Computed values

RPBE//r2SCAN+rVV10 run on Ge(111), with one H on each top Ge atom, after replacing 7.2 H per nm² by F, 1.25 nm² cell (remark: r2SCAN+rVV10 missed its lab check on level shifts) finished: ΔE_vac vs. the unmodified surface (referenced to the potential deep in the slab) = 2.65 eV